* rhombohedral K₂Hg(SO₄)₂ in #166: r2SCAN + SOC valence-band spin-splitting energy 0.00 meV, valence-band spin-splitting coefficient α 0.00 eV Å, spin-orbit-induced spin splitting in the conduction band 0.00 meV, spin-splitting coefficient αCB 0.00 eV Å
* NaLiB2N2H10 in P-1: r2SCAN + SOC valence-band spin-splitting energy 0.00 meV, valence-band spin-splitting coefficient α 0.00 eV Å, spin-orbit-induced spin splitting in the conduction band 0.00 meV, spin-splitting coefficient αCB 0.00 eV Å
* Sr2GeO4 in Fddd: r2SCAN + SOC valence-band spin-splitting energy 0.00 meV, valence-band spin-splitting coefficient α 0.00 eV Å, spin-orbit-induced spin splitting in the conduction band 0.00 meV, spin-splitting coefficient αCB 0.00 eV Å
* rhombohedral BaHgCr₂O₈ in #148: r2SCAN + SOC valence-band spin-splitting energy 0.00 meV, valence-band spin-splitting coefficient α 0.00 eV Å, spin-orbit-induced spin splitting in the conduction band 0.00 meV, spin-splitting coefficient αCB 0.00 eV Å
* NaAuS in Ccce: r2SCAN + SOC valence-band spin-splitting energy 0.00 meV, valence-band spin-splitting coefficient α 0.00 eV Å, spin-orbit-induced spin splitting in the conduction band 0.00 meV, spin-splitting coefficient αCB 0.00 eV Å
* WFeSn in F-43m: r2SCAN + SOC valence-band spin-splitting energy 0.00 meV, valence-band spin-splitting coefficient α 0.08 eV Å, spin-orbit-induced spin splitting in the conduction band 0.00 meV, spin-splitting coefficient αCB 0.13 eV Å
* monoclinic CH₈N₃O₄PS in #15: r2SCAN + SOC valence-band spin-splitting energy 0.00 meV, valence-band spin-splitting coefficient α 0.00 eV Å, spin-orbit-induced spin splitting in the conduction band 0.00 meV, spin-splitting coefficient αCB 0.00 eV Å
* spodiosite-type Ca₂(AsO₄)Cl: r2SCAN + SOC valence-band spin-splitting energy 0.00 meV, valence-band spin-splitting coefficient α 0.00 eV Å, spin-orbit-induced spin splitting in the conduction band 0.00 meV, spin-splitting coefficient αCB 0.00 eV Å
* SrCd3Cl8 in R-3m: r2SCAN + SOC valence-band spin-splitting energy 0.00 meV, valence-band spin-splitting coefficient α 0.00 eV Å, spin-orbit-induced spin splitting in the conduction band 0.00 meV, spin-splitting coefficient αCB 0.00 eV Å
* C8H9BF5NS in P-1: r2SCAN + SOC valence-band spin-splitting energy 0.00 meV, valence-band spin-splitting coefficient α 0.00 eV Å, spin-orbit-induced spin splitting in the conduction band 0.00 meV, spin-splitting coefficient αCB 0.00 eV Å
* tetragonal K₂TaVO₆ in #99: r2SCAN + SOC valence-band spin-splitting energy 0.00 meV, spin-orbit-induced spin splitting in the conduction band 0.00 meV
* monoclinic AuInSe₂ in #5: r2SCAN + SOC valence-band spin-splitting energy 170 meV, spin-orbit-induced spin splitting in the conduction band 59 meV
* trigonal RbAgPtCl₆ in #149: r2SCAN + SOC valence-band spin-splitting energy 5 meV, spin-orbit-induced spin splitting in the conduction band 4 meV
* tetragonal Al₂WO₆ in #136: r2SCAN + SOC valence-band spin-splitting energy 0.00 meV, valence-band spin-splitting coefficient α 0.00 eV Å, spin-orbit-induced spin splitting in the conduction band 0.00 meV, spin-splitting coefficient αCB 0.00 eV Å
* hexagonal BaSr₂In₆O₁₂ in #174: r2SCAN + SOC valence-band spin-splitting energy 3 meV, spin-orbit-induced spin splitting in the conduction band 0.00 meV
* rhombohedral LiAuBr₂ in #166: r2SCAN + SOC valence-band spin-splitting energy 0.00 meV, valence-band spin-splitting coefficient α 0.00 eV Å, spin-orbit-induced spin splitting in the conduction band 0.00 meV, spin-splitting coefficient αCB 0.00 eV Å
* orthorhombic cadmium sulfide in #59: r2SCAN + SOC valence-band spin-splitting energy 0.00 meV, valence-band spin-splitting coefficient α 0.00 eV Å, spin-orbit-induced spin splitting in the conduction band 0.00 meV, spin-splitting coefficient αCB 0.00 eV Å
* monoclinic LiAgCl₄ in #15: r2SCAN + SOC valence-band spin-splitting energy 0.00 meV, valence-band spin-splitting coefficient α 0.00 eV Å, spin-orbit-induced spin splitting in the conduction band 0.00 meV, spin-splitting coefficient αCB 0.00 eV Å
* tetragonal NaLi₂TaSe₄ in #111: r2SCAN + SOC valence-band spin-splitting energy 0.00 meV, valence-band spin-splitting coefficient α 0.06 eV Å, spin-orbit-induced spin splitting in the conduction band 5 meV, spin-splitting coefficient αCB 0.11 eV Å
* orthorhombic IrSbSe in #29: r2SCAN + SOC valence-band spin-splitting energy 52 meV, spin-orbit-induced spin splitting in the conduction band 11 meV, spin-splitting coefficient αCB 0.25 eV Å
* monoclinic BiIn₂GaS₆ in #15: r2SCAN + SOC valence-band spin-splitting energy 0.00 meV, valence-band spin-splitting coefficient α 0.00 eV Å, spin-orbit-induced spin splitting in the conduction band 0.00 meV, spin-splitting coefficient αCB 0.00 eV Å
* C8H6BrN3O2 in P-1: r2SCAN + SOC valence-band spin-splitting energy 0.00 meV, valence-band spin-splitting coefficient α 0.00 eV Å, spin-orbit-induced spin splitting in the conduction band 0.00 meV, spin-splitting coefficient αCB 0.00 eV Å
* monoclinic C₁₆H₁₇N₅O₂ in #9: r2SCAN + SOC valence-band spin-splitting energy 0.00 meV, spin-orbit-induced spin splitting in the conduction band 0.00 meV
* orthorhombic Ac₂BrF₅ in #71: r2SCAN + SOC valence-band spin-splitting energy 0.00 meV, valence-band spin-splitting coefficient α 0.00 eV Å, spin-orbit-induced spin splitting in the conduction band 0.00 meV, spin-splitting coefficient αCB 0.00 eV Å
* orthorhombic (ClO₂)GeF₅ in #20: r2SCAN + SOC valence-band spin-splitting energy 4 meV, spin-orbit-induced spin splitting in the conduction band 0.00 meV
* C16H12ClFO2S in P-1: r2SCAN + SOC valence-band spin-splitting energy 0.00 meV, valence-band spin-splitting coefficient α 0.00 eV Å, spin-orbit-induced spin splitting in the conduction band 0.00 meV, spin-splitting coefficient αCB 0.00 eV Å
* orthorhombic RbLiLa₂O₄ in #63: r2SCAN + SOC valence-band spin-splitting energy 0.00 meV, valence-band spin-splitting coefficient α 0.00 eV Å, spin-orbit-induced spin splitting in the conduction band 0.00 meV, spin-splitting coefficient αCB 0.00 eV Å
* trigonal LiVTeO₆ in #163: r2SCAN + SOC valence-band spin-splitting energy 0.00 meV, valence-band spin-splitting coefficient α 0.00 eV Å, spin-orbit-induced spin splitting in the conduction band 0.00 meV, spin-splitting coefficient αCB 0.00 eV Å
* rhombohedral HfNb(PO₄)₃ in #161: r2SCAN + SOC valence-band spin-splitting energy 0.00 meV, spin-orbit-induced spin splitting in the conduction band 0.00 meV
* monoclinic Cs₂Pt(CO₃)₂ in #12: r2SCAN + SOC valence-band spin-splitting energy 0.00 meV, valence-band spin-splitting coefficient α 0.00 eV Å, spin-orbit-induced spin splitting in the conduction band 0.00 meV, spin-splitting coefficient αCB 0.00 eV Å
* Na2AgBi in Cmcm: r2SCAN + SOC valence-band spin-splitting energy 0.00 meV, valence-band spin-splitting coefficient α 0.00 eV Å, spin-orbit-induced spin splitting in the conduction band 0.00 meV, spin-splitting coefficient αCB 0.00 eV Å
* monoclinic RbTl₂GeS₃ in #12: r2SCAN + SOC valence-band spin-splitting energy 0.00 meV, valence-band spin-splitting coefficient α 0.00 eV Å, spin-orbit-induced spin splitting in the conduction band 0.00 meV, spin-splitting coefficient αCB 0.00 eV Å